Simulation summary

a dielectric-dependent hybrid + SOC predicts that the junction between SrHfO3 and BaxPb1−xHfO3 (x = 0.5) on a (001) BaSnO3 substrate has a hole barrier from the first layer into the second of -0.754 eV, a calculated first layer's gap of 6.39 eV and a calculated second layer's gap of 4.76 eV.

HSE06 + SOC predicts that the junction between InP and Zn0.875Mg0.125S0.3125Te0.6875 on a (110) InP substrate has a hole barrier from the first layer into the second of -0.131 eV, a calculated first layer's gap of 1.38 eV and a calculated second layer's gap of 1.83 eV.